Simulation summary

When Zn at the Ag position (Zn_Ag) in SrAg2GaSn (I4mm) (1 in 10) is calculated with r²SCAN, the cell parameter a is 4.637 Å, the c is 10.93 Å, the doped-site bond distance d_avg, averaged over the 4 nearest neighbours is 2.653 Å and the relative change in volume per atom is -0.588 %.

When Ge at the B position (Ge_B) (site 2 of 2) in strontium tetraborate (SrB4O7) (Pmn21) (1 in 16) is calculated with HSE06, the cell parameter a is 10.96 Å, the lattice parameter b is 4.438 Å, the c is 4.291 Å, the doped-site bond distance d_avg, averaged over the 4 nearest neighbours is 1.847 Å and the relative change in volume per atom is 3.935 %.

When Ga at the Pt position (Ga_Pt) in thallium hexachloroplatinate (Tl2PtCl6) (Fm-3m) (1 in 4) is calculated with r²SCAN, the cell parameter a is 9.793 Å, the doped-site bond distance d_avg, averaged over the 6 nearest neighbours is 2.371 Å and the relative change in volume per atom is -1.564 %.

We ran GGA-PBEsol on Cd at the Si position (Cd_Si) (site 1 of 3) in barium disilicide (BaSi2) (Pnma) (1 in 16) and found that its cell parameter a is 8.727 Å, its lattice parameter b is 6.709 Å, its c is 11.40 Å, its doped-site bond distance d_avg, averaged over the 3 nearest neighbours is 2.873 Å and its relative change in volume per atom is 0.285 %.

When ErAgSi (P-62m) is calculated with GGA-PBEsol, the cell parameter a is 6.911 Å, the c is 4.176 Å, the calculated density is 8.744 g cm⁻³, the mean distance to the closest neighbouring atom is 2.745 Å and the closest atom–atom distance is 2.652 Å.

We ran r²SCAN on AgCu4F8 (C2/m) and found that its cell parameter a is 11.12 Å, its lattice parameter b is 5.921 Å and its c is 7.417 Å.

When ZrNbW4 (F-43m) is calculated with r²SCAN, the cell parameter a is 7.554 Å.

We ran r²SCAN on NbMoCo6 (Pmm2) and found that its cell parameter a is 4.191 Å, its lattice parameter b is 4.994 Å and its c is 4.540 Å.

When HfNb6Mo2 (C2/m) is calculated with r²SCAN, the cell parameter a is 10.51 Å, the lattice parameter b is 3.265 Å, the c is 9.972 Å, the calculated density is 9.607 g cm⁻³, the mean distance to the closest neighbouring atom is 2.769 Å and the β (conventional cell) is 110.3 degrees.

We ran r²SCAN on PdZn3 (I4/mmm) and found that its cell parameter a is 3.710 Å, its c is 8.065 Å, its calculated density is 9.052 g cm⁻³, its mean distance to the closest neighbouring atom is 2.623 Å and its closest atom–atom distance is 2.623 Å.

When Pt at the Pd position (Pt_Pd) (site 1 of 4) in Pd13Al9 (P-3m1) (1 in 26) is calculated with r²SCAN, the cell parameter a is 8.369 Å, the c is 5.396 Å, the doped-site bond distance d_avg, averaged over the 14 nearest neighbours is 2.852 Å and the relative change in volume per atom is 0.103 %.

When I substituting for Te (site 2 of 2) in Ge6SSe3Te2 (P3m1) (1 in 6) is calculated with r²SCAN, the cell parameter a is 4.002 Å, the c is 21.39 Å, the doped-site bond distance d_avg, averaged over the 6 nearest neighbours is 3.197 Å and the relative change in volume per atom is 0.563 %.

We ran r²SCAN on Ga at the Si position (Ga_Si) in ordered Si0.5Ge0.5 (Pmmn) (1 in 16) and found that its cell parameter a is 3.897 Å, its lattice parameter b is 6.488 Å, its c is 6.787 Å, its doped-site bond distance d_avg, averaged over the 4 nearest neighbours is 2.407 Å and its relative change in volume per atom is 0.388 %.

We ran r²SCAN on Mn at the Zr position (Mn_Zr) (site 1 of 3) in HfZr2Co3 (P-3m1) (1 in 12) and found that its cell parameter a is 4.495 Å, its c is 11.02 Å, its doped-site bond distance d_avg, averaged over the 8 nearest neighbours is 2.741 Å and its relative change in volume per atom is -1.494 %.

When Li3IrO4 (P-1) is calculated with r²SCAN, the cell parameter a is 3.056 Å, the lattice parameter b is 4.985 Å and the c is 5.056 Å.

We ran r²SCAN on dimagnesium carbide (Mg2C) (Fm-3m) and found that its cell parameter a is 5.415 Å.